Computed values

r²SCAN run on largely disordered Zr3Ni on amorphous HfO2 with 2 O/nm² between them (remark: a learned potential made the glass; this method failed its lab check) finished: effective gate work function φm,eff = 3.630 eV
r2SCAN+rVV10 with HSE06 band edges run on Gd2BiO2(001) [I4/mmm] on GaSe(0001) [P-6m2] (remark: this method failed a lab check: a barrier's change between two metals on one substrate; 4f levels left out) finished: Ec − EF at the interface = 0.78 eV, EF − Ev at the interface = 1.00 eV
r2SCAN+rVV10 run on TiN(001)/rhombohedral oxyfluoride-type YOF(0001) finished: interface spacing = 2.29 Å
r2SCAN+rVV10 run on InN(11-20) [P63mc]/SrZrO3(010) [Pnma] finished: work of separation (WoS) = 2.37 J/m^2, minimum distance across the interface d_min = 2.16 Å, interface dipole Δ = 0.84 eV